Calculated properties

- a-Ga-Zn-O (cation ratio Ga:Zn = 1:5), Zn atom (bonded to 4 O at 1.88 to 2.10 Å) (the lower in coupling of 2 such), sample 5, generated by quenching, no defect introduced: HSE06 on r²SCAN geometries (remark: such values missed their lab check; a learned potential made the glass) ⁶⁷Zn C_Q -34.6 MHz
- amorphous oxide with a metal composition of In:Ga:Zn = 1:3:6, Zn atom (bonded to 3 O and 1 H; to 4 O without the defect; 1.74 Å from the defect) at an O vacancy holding one H (charge +1; as H on metal; the missing O was bonded to 1 Ga and 3 Zn; nearest metals Zn at 1.7 Å, Zn at 2.1 Å, Ga at 2.7 Å, Zn at 2.7 Å and Ga at 3.5 Å): DFT (r2SCAN) (remark: such values missed their lab check; a learned potential made the glass) ⁶⁷Zn C_Q -15.6 MHz, η_Q 0.55
- amorphous Ga-Zn oxide (Ga:Zn = 1:2), Zn atom (bonded to 5 O; 3.38 Å from the defect) at an O vacancy (charge 0; the missing O was bonded to 1 Ga and 2 Zn; nearest metals Ga at 1.5 Å, Zn at 1.5 Å, Zn at 2.1 Å, Ga at 3.2 Å and Zn at 3.4 Å): LAK on r²SCAN geometries (remark: such values missed their lab check; a learned potential made the glass) ⁶⁷Zn C_Q -23.8 MHz
- amorphous In-Zn oxide (In:Zn = 1:5), Zn atom (with a share of the trapped electrons; neighbours O at 1.95, 2.04 and 2.06 Å; nearest metal Zn at 2.46 Å; 1.81 Å from the defect) at an O vacancy (charge 0; the missing O was bonded to 4 Zn; nearest metals Zn at 1.7 Å, Zn at 1.7 Å, Zn at 1.8 Å, Zn at 2.4 Å and Zn at 3.2 Å): LAK on r²SCAN geometries (remark: such values missed their lab check; a learned potential made the glass) ⁶⁷Zn C_Q 17.2 MHz, η_Q 0.77